HISS gives the (010) surface of Pt3La3Ge (space group P-1, No. 2) (10.9 Å film) a computed energy band gap of 0.00 eV.
HSE06 gives the (11-20) surface of Zn3Au3Ca (space group P63/m, No. 176) (8.3 Å film) a computed energy band gap of 0.00 eV.
LDA gives TlNaO2 (space group I41/amd, No. 141) a computed energy band gap of 0.71 eV.
HSE06 gives AlCuY (space group P-62m, No. 189) a computed energy band gap of 0.00 eV.
N12-SX gives a two-dimensional crystal of ScTe3 (space group Cmcm, No. 63) (2 layers) a computed energy band gap of 0.00 eV.
LDA gives the (001) surface of ZnSb2 (space group P21/c, No. 14) (12.9 Å film) a computed energy band gap of 0.65 eV.
HSE06 gives CoSeCl (space group C2/m) a computed energy band gap of 2.16 eV.
HISS+SOC predicts that Cs2TeCl4I2 (space group I4/mmm, No. 139) has a computed energy band gap of 2.50 eV.
r2SCAN gives NiCu2Mn (space group P4/mmm, No. 123) a computed energy band gap of 0.00 eV.
r2SCAN predicts that a (101) film of BaRu2As2 (about 8 Å thick (on the ordered crystal's own axes), with P for the outermost As) has a computed energy band gap of 0.00 eV.
HSE06@PBE gives the (11-20) surface of SnGeSeTe (space group R3m, No. 160) (4.2 Å film) a computed energy band gap of 1.37 eV.
HISS predicts that the (100) surface of Y2LaMg5 (space group I4/mmm, No. 139) (5.3 Å film) has a computed energy band gap of 0.00 eV.
r2SCAN gives a (100) thin film of MoW2Nb2Ta (about 10 Å thick (on the ordered crystal's own axes), with Al for the outermost Mo) a computed energy band gap of 0.00 eV.
HISS+SOC predicts that the (100) surface of In5AsSb4 (space group I-4, No. 82) (20.3 Å film) has a computed energy band gap of 0.96 eV.
HSE06 predicts that a (11-20) thin film of Nb2Ta2C3 (about 8 Å thick (on the ordered crystal's own axes), with Ti for the outermost Ta) has a computed energy band gap of 0.00 eV.
HSE06 predicts that ZnAg2La3 (space group P4/mmm, No. 123) has a computed energy band gap of 0.00 eV.
Experiment gives bulk Ga2O3 (α, corundum, R-3c) a band gap of 5.1 eV. PBEsol predicts that the (0001) surface of corundum-type gallium sesquioxide (4.5 Å film) has a computed energy band gap of 2.40 eV.
HSE12s predicts that the (010) surface of RaS2 (space group C2/c, No. 15) (7.2 Å film) has a computed energy band gap of 2.47 eV.
HSE06 predicts that the (001) surface of BiAgSr (space group P4/nmm, No. 129) (7.5 Å film) has a computed energy band gap of 0.15 eV.
HISS+SOC gives PbCs2Br4 (space group C2/m, No. 12) a computed energy band gap of 3.47 eV.
rVV10 gives a two-dimensional crystal of Sn3TaSSe7 (space group Pm, No. 6) (1 layer) a computed energy band gap of 0.00 eV.
HLE17 predicts that the (010) surface of Be2CdSe3 (space group Fdd2) (5.8 Å film) has a computed energy band gap of 2.98 eV.
HISS predicts that In8TeS2Se5 (space group Pm) has a computed energy band gap of 1.63 eV.
HISS gives the (100) surface of Al2Au2Zr (space group P4/nmm, No. 129) (6.1 Å film) a computed energy band gap of 0.00 eV.
PBEsol gives the (110) surface of PdMoTa2 (space group P4/mmm, No. 123) (6.9 Å film) a computed energy band gap of 0.00 eV.
HSE12s predicts that the (100) surface of In3Al2N2P3 (space group Imm2) (3.8 Å film) has a computed energy band gap of 1.67 eV.
PBEsol predicts that the (001) surface of potassium dioxodithiomolybdate (space group C2/c, No. 15) (4.1 Å film) has a computed energy band gap of 2.62 eV.
HSE06 predicts that a (110) thin film of CoLiNa2H6 (about 7 Å thick, with F for the outermost H) has a computed energy band gap of 3.60 eV.
PBEsol+SOC predicts that the (10-10) surface of NiCo5Fe6 (space group P-3m1, No. 164) (3.4 Å film) has a computed energy band gap of 0.00 eV.
rev-vdW-DF2 gives Pd5Ag (space group Cmmm) a computed energy band gap of 0.00 eV.
In experiments on bulk CaTa2O6 (phase not stated), the band gap is 4.0 eV. HSE06 gives the (010) surface of calcium metatantalate (space group C2/m, No. 12) (7.6 Å film) a computed energy band gap of 5.35 eV.
r2SCAN gives a (010) thin film of VCa2O4 (about 14 Å thick (on the ordered crystal's own axes)) a computed energy band gap of 1.04 eV.